Sn at the hcp Ru Σ13 (31-40)[0001] symmetric tilt boundary (substituted for the most compressed Ru atom, one solute atom per 0.83 nm² of grain boundary) was studied in DFT (r2SCAN) (remark: this method missed its lab check), where its segregation energy from a substitutional site in bulk Ru (negative if bound) equals -0.33 eV.